Computed values

[HSE] PbSn5O8 in P2/m, #10: optical absorption threshold at 10 per micron = 2.194 eV, reflectivity at 589 nm = 20.20 %, optical constant n at 589 nm = 2.561, imaginary part of the refractive index at 589 nm = 0.394, optical constant n at 193 nm = 2.234, imaginary part of the refractive index at 193 nm = 1.349